DFT results

an O vacancy with 2 N in place of 2 O beside it near the interface of SiO2 on the polar faces of GaN (0.7 Å into the amorphous SiO2 from interface 1, the Ga face, (0001), of GaN against SiO2) was studied in hybrid DFT (HSE06) (remark: one site in one model; a metastable level; involves a charge at which two N have bonded as N2 or its anion; the defect moves or rebonds away from this site; includes a wider rearrangement of the stack; its depth differs with its charge; this method missed its lab check), where its defect transition level (+3/+2) above EV of GaN equals 1.49 eV.

Within HISS, V_O near the Al2SiO5/GaN(0001) interface (2.5 Å into the amorphous Al2SiO5 from interface 2, the N face, (000-1), of GaN against Al2SiO5, at a site bonded to 1 Al + 1 Si) (remark: one site in one model; a nearby site is lower; a lower state of another sort isn't counted; not converged with the cell's size; a lower structure may be missing; the same calculation in HSE06 missed its lab check) is found to have a defect transition level (+2/0) above EV of GaN of 2.61 eV.

Within DFT (r2SCAN), S on the N site of a two-Si-coordinated N dangling bond near the interface of Si3N4 on the polar surfaces of GaN (2.5 Å into the amorphous Si3N4 from interface 2, the N face, (000-1), of GaN against Si3N4) (remark: one site in one model; the glass itself may hold the carrier; the same calculation in HSE06 missed its lab check) is found to have a defect transition level (+2/0) above EV of GaN of 0.84 eV.

Within HISS, V_O near the HfO2/GaN(0001) interface (3.7 Å into the amorphous HfO2 from interface 1, the Ga face, (0001), of GaN against HfO2, at a site bonded to 3 Hf) (remark: one site in one model; one charge is only metastable; includes a wider rearrangement of the stack; not converged with the cell's size; a lower structure may be missing; the same calculation in HSE06 missed its lab check) is found to have a defect transition level (+2/+1) above EV of GaN of 4.10 eV.

Within HISS, an Al vacancy near the heterointerface of Al0.25Ga0.75N grown pseudomorphically on GaN(0001) (4.2 Å into the Al0.25Ga0.75N from interface 1, the Ga face, (0001), of GaN against Al0.25Ga0.75N, at a site bonded to 4 N) (remark: one site in one model; the same calculation in HSE06 missed its lab check) is found to have a defect transition level (0/-1) above EV of GaN of 1.71 eV, a defect transition level (-1/-2) above EV of GaN of 2.25 eV and a defect transition level (-2/-3) above EV of GaN of 2.61 eV.